When BaLaCuO4 (space group Fmm2) is calculated with PBEsol (remark: doubtful: it relaxed to a cell whose proportions differ from the given one's by over 8%), the atomic volume is 14 Å³/atom.
When Ni8SnAs2 (space group P-1) is calculated with PET-OMat-S (machine-learned potential), the atomic volume is 13 Å³/atom.
When Y6PdBi2 (space group P-62m) is calculated with r2SCAN, the atomic volume is 29 Å³/atom.
When MgBe5NiO8 (space group Immm) is calculated with PBEsol, the atomic volume is 7 Å³/atom.
We ran SOGGA on GdPd2Si3 (space group P6/mmm) and found that its atomic volume is 16 Å³/atom.
We ran EAM (force field) on WPd5Cu4 (space group P4/mmm) (remark: doubtful: it relaxed to a cell whose proportions differ from the given one's by over 8%) and found that its atomic volume is 14 Å³/atom.
When Co2PtPdSi2 (space group P-4m2) is calculated with PBEsol, the atomic volume is 13 Å³/atom.
We ran r²SCAN+D3(BJ) on Ca2ZnO3 (space group Cmc2_1) and found that its atomic volume is 14 Å³/atom.
We ran HSE06 on Ag2GeS2Se (space group Cmc2_1) and found that its atomic volume is 24 Å³/atom.
We ran MACE-MPA-0 (machine-learned potential) on MnCu4S5 (space group I-4) and found that its atomic volume is 18 Å³/atom.
We ran HSE06 on Ga2GeS (space group I-42d) and found that its atomic volume is 22 Å³/atom.
We ran r²SCAN+D3(BJ) on Rb4SSe (space group P4/mmm) and found that its atomic volume is 40 Å³/atom.
We ran MACE-MPA-0 (machine-learned potential) on PtAu (space group P4/mmm) and found that its atomic volume is 17 Å³/atom.
When WMoGe4 (space group P4/mmm) is calculated with PET-OMAD-S (machine-learned potential), the atomic volume is 15 Å³/atom.
We ran HSE06 on Mg2Hf2Pt3 (space group Cm) and found that its atomic volume is 18 Å³/atom.
When HfTiNbMn3 (space group I4/mmm) is calculated with BEEF-vdW (remark: doubtful), the atomic volume is 15 Å³/atom.
When Hf2Ta2CN3 (space group P-3m1) is calculated with PET-OMat-S (machine-learned potential), the atomic volume is 11 Å³/atom.
When Y3NiCu2Al3 (space group P-62m) is calculated with PET-OMat-S (machine-learned potential), the atomic volume is 19 Å³/atom.
When chalcopyrite cadmium silicon diarsenide is calculated with r2SCAN, the atomic volume is 24 Å³/atom.
We ran PBEsol on Cu6InSn (space group P-6m2) and found that its atomic volume is 14 Å³/atom.
We ran PET-OMAD-S (machine-learned potential) on Ti2WAl (space group Fm-3m) and found that its atomic volume is 16 Å³/atom.
We ran PBEsol on LuAgTe2 (space group P-3m1) and found that its atomic volume is 27 Å³/atom.
When HfZrPtAu (space group P4mm) is calculated with OFR2, the atomic volume is 19 Å³/atom.
When BaCuSn2 (space group Cmcm) is calculated with PET-OMAD-S (machine-learned potential), the atomic volume is 26 Å³/atom.
When YRh4Ge2 (space group P4_2/mnm) is calculated with PBEsol, the atomic volume is 16 Å³/atom.
When KNaCd2BiSb (space group Cm) is calculated with r2SCAN, the atomic volume is 31 Å³/atom.
When MoPd4 (space group R-3m) is calculated with r2SCAN, the atomic volume is 15 Å³/atom.
We ran PBEsol+U on AgCoF4 (space group Cmmm) (remark: not the ground state) and found that its atomic volume is 14 Å³/atom.
We ran PET-OMAD-S (machine-learned potential) on Ru3RhAl4 (space group I4/mmm) and found that its atomic volume is 13 Å³/atom.
We ran r²SCAN+rVV10 on Sn4SeS3Te4 (space group Cm) and found that its atomic volume is 29 Å³/atom.
We ran PBEsol on La2Pt3PdSn2 (space group P3m1) and found that its atomic volume is 21 Å³/atom.
When ScTi3AsP (space group Amm2) is calculated with PET-OMAD-S (machine-learned potential), the atomic volume is 16 Å³/atom.